Calculated properties

SnGe4Si (space group I-4m2, no. 119), (100) facet, 8.2 Å film, hydrogen-capped
functional: MS1
remark: doubtful: it includes the strain energy of another functional's geometry
E_surf with the bulk solid and H2 molecules as reference states: 0.164 J/m^2

Ba2ScZrO6 (barium scandium zirconium oxide) (space group Fm-3m, no. 225), Ti replacing Zr, 1 in 4
functional: HSE06
spin polarisation in the vicinity of the Fermi level: -90.69 %
cell spin magnetic moment: 4 μB
maximum local spin moment: 0.369 μB

La3P2 (lanthanum phosphide) (space group R-3m, no. 166), (11-20) facet, 4.1 Å film
functional: WC
electron work function: 1.53 eV

ordered Mg0.25Hg0.75Se0.25Te0.75 (space group R3m, no. 160), (11-20) facet, 11.3 Å film
functional: r²SCAN
average nearest-neighbor distance: 2.728 angstrom
slab thickness d between the centres of the outermost atoms: 9.817 angstrom
minimum interatomic distance: 2.607 angstrom

ordered Ba0.5Ca0.5O (space group Pnma, no. 62), (010) facet, 3.7 Å film
functional: MACE-MPA-0 (machine-learned potential)
surface energy γ: 0.43 J/m^2

NiBiSe (space group P213), neutral Bi-on-Ni antisite, 24-atom cell, from the pure elements
functional: r2SCAN+rVV10
defect formation energy: 2.35 eV

Ba2PdAg3Sb4 (barium palladium silver antimonide) (space group P-4m2, no. 115), neutral H at an interstitial site, 30-atom cell
functional: HSE06
remark: doubtful
average DOS within approximately ±0.4 eV of the Fermi level: 0.306 states/eV per atom

Ta (space group Im-3m), Ni substituting for Ta, 1 in 32
functional: r²SCAN
substitution energy E_sub: 0.15 eV

PtSn2V2Se10 (platinum tin vanadium selenide) (space group Cm, no. 8)
functional: r2SCAN+rVV10
magnetization M: 0.16 μB per atom

Pt3Bi2Se2 (platinum bismuth selenide) (space group I213, no. 199), P replacing Se, 1 in 8
functional: r²SCAN
unit cell dimension a: 8.599 angstrom
average distance from the dopant site to its 3 nearest neighbors: 2.280 angstrom
ΔV/V (per-atom volumes): -0.316 %

NbMnPd2 intermetallic (space group P4/mmm, no. 123), Mo replacing Nb, 1 in 8
functional: PBEsol
remark: doubtful
average DOS within approximately ±0.4 eV of the Fermi level: 0.529 states/eV per atom
spin polarisation in the vicinity of the Fermi level: -62.09 %
cell spin magnetic moment: 13.92 μB
maximum local spin moment: 2.650 μB

GeO2 (space group Pnma, no. 62)
functional: r²SCAN
remark: doubtful: it relaxed to a cell whose proportions differ from the given one's by over 8%
ΔH_f: -1.74 eV per atom
lab value: GeO2 (phase not stated): formation enthalpy = -128.6 kcal/mol, or -1.859 eV/atom (298 K)

Zr5CuSb3 (zirconium copper antimonide) (space group P63/mcm, no. 193), Hf replacing Zr (8-fold site), 1 in 20
functional: r²SCAN
unit cell dimension a: 8.610 angstrom
c-axis length: 5.814 angstrom
average distance from the dopant site to its 8 nearest neighbors: 3.002 angstrom
ΔV/V (per-atom volumes): -0.166 %

L12 InPt3 (space group Pm-3m, no. 221), Ta replacing In, 1 in 8
functional: r²SCAN
average DOS within approximately ±0.4 eV of the Fermi level: 0.588 states/eV per atom

Ag7In3 intermetallic (space group C2/m, no. 12)
functional: WC
average DOS within approximately ±0.2 eV of the Fermi level: 0.275 states/eV per atom

Ni4Cu intermetallic (space group I4/m, no. 87), (110) facet, 3.9 Å film
functional: HSE06
remark: doubtful: the cells may be in different spin or electronic states, so their differences needn't come from the stated change
average DOS within approximately ±0.2 eV of the Fermi level: 0.237 states/eV per atom
spin polarisation in the vicinity of the Fermi level: -12.93 %
maximum local spin moment: 1.025 μB

Bi2ScSbTe6 (space group Pm, no. 6), sheet, 1 layer
functional: LDA
calculated bandgap energy: 0.86 eV

Hf2N (hafnium nitride) (space group Pnnm, no. 58), (010) facet, 8.2 Å film
functional: HSE06
electron work function: 3.54 eV

Sn3O4 (space group P21/c), Hf substituting for Sn (6-fold site), 1 in 12
functional: r²SCAN
remark: doubtful: it includes the strain energy of another functional's geometry
substitution energy E_sub: -5.51 eV

CaMg6Y intermetallic (space group P-6m2, no. 187), neutral antisite Y on the Mg sublattice (site 1 of 2), 48-atom cell
functional: r2SCAN-L
average DOS within approximately ±0.4 eV of the Fermi level: 0.704 states/eV per atom

TiGaAl intermetallic (space group I41/amd, no. 141), (001) facet, 6.0 Å film
functional: r2SCAN+SOC
average DOS within approximately ±0.2 eV of the Fermi level: 0.459 states/eV per atom

Co (space group Fm-3m, no. 225), (111) facet, 8.0 Å film
functional: PBEsol+SOC
electron work function: 5.13 eV
lab value: Co (fcc, Fm-3m): work function = 5 eV

Ga2Al2AsSb3 (space group P3m1), neutral Ga-on-Al antisite (site 2 of 2), 32-atom cell, from the pure elements
functional: optPBE-vdW
remark: doubtful: it includes the strain energy of another functional's geometry
defect formation energy: 0.15 eV

TiFeCuAl intermetallic (space group F-43m, no. 216)
functional: PET-OMat-S (machine-learned potential)
remark: without LO-TO splitting
top zone-centre optical mode: 305 cm-1

PuO2 (space group Fm-3m), Cl substituting for O, 1 in 16
functional: PBEsol
unit cell dimension a: 5.404 angstrom
average distance from the dopant site to its 4 nearest neighbors: 2.487 angstrom
ΔV/V (per-atom volumes): 5.104 %

Ca3Ir2Ge4 (calcium iridium germanide) (space group C2/m, no. 12), (010) facet, 4.3 Å film
functional: vdW-DF3-opt2
remark: doubtful: it includes the strain energy of another functional's geometry
surface energy γ: 1.14 J/m^2

CaCu2Al intermetallic (space group R3m, no. 160)
functional: PBEsol
bulk modulus K: 59 GPa

Sc7Si2Te2 (space group Imm2, no. 44), In replacing Si, 1 in 6
functional: PBEsol
substitution energy E_sub: 1.18 eV

HfAuAl (space group F-43m)
functional: HSE06
calculated largest spacing between adjacent energy levels near the Fermi level: 0.932 eV
calculated gap between the highest occupied and lowest unoccupied levels: 0.932 eV

Zn3S2Te (space group P63mc), (10-10) surface, 10.3 Å film
functional: HSE06
calculated minimum direct band gap: 1.277 eV

Mg2Pb2SnS5 (magnesium lead tin sulfide) (space group R3m, no. 160)
functional: PET-OMat-S (machine-learned potential)
arithmetic mean of the Voigt and Reuss shear moduli: 31.22 GPa
Hill-averaged Young's modulus: 79.68 GPa
elastic stiffness constant C11: 90.68 GPa
elastic stiffness constant C12: 37.70 GPa
elastic stiffness constant C13: 43.68 GPa
elastic stiffness constant C33: 105.2 GPa

ilmenite-type ZnSiO3 (space group R-3, no. 148), Cd replacing Si, 1 in 14
functional: BEEF-vdW
cell spin magnetic moment: 1.998 μB
maximum local spin moment: 0.194 μB